Computed values

formula  symmetry  method  remark  result
In0.9375Ga0.0625P/In0.6875Al0.3125As interface, pseudomorphic on In0.625Al0.375As(001)  -  HSE06+SOC  -  electron barrier from the first layer into the second -0.0433 eV; hole barrier from the first layer into the second -0.250 eV; theoretical first layer's gap 1.28 eV; theoretical second layer's gap 0.990 eV
BaZrO3/PbSnO3 interface, pseudomorphic on Ba0.5Pb0.5HfO3(001)  -  a dielectric-dependent hybrid+SOC  this method failed a lab check: barrier for electrons  electron barrier from the first layer into the second -1.56 eV
Pm-3m MgAg(110) on F-43m VFeSb(110)  -  r2SCAN+rVV10  this method failed a lab check: work of separation  work of separation 2.31 J/m²
PbS(100)/GaAs(110) interface  -  r2SCAN+rVV10  -  work of separation 0.393 J/m²; shortest distance across 2.39 Å; interface dipole -0.868 eV
GaGeSr  P63/mmc, No. 194  r²SCAN  -  work of adhesion to Mg(0001) by r2SCAN 1.01 J/m²; wetting ratio with Mg(0001) by r2SCAN 0.825
RbTmS2(10-14) on a tetragonal BaTiO3(210) substrate  -  r2SCAN+rVV10 with HSE06 band edges  4f levels left out  valence offset (film less substrate) 1.11 eV; conduction offset (film less substrate) 1.01 eV
P63mc AlN(11-20) on F-43m AlP(110)  -  r2SCAN+rVV10  -  work of separation 1.43 J/m²; shortest distance across 1.85 Å; interface dipole -1.02 eV
L12 AlCu3 (111)  -  r²SCAN  -  work function 4.9 eV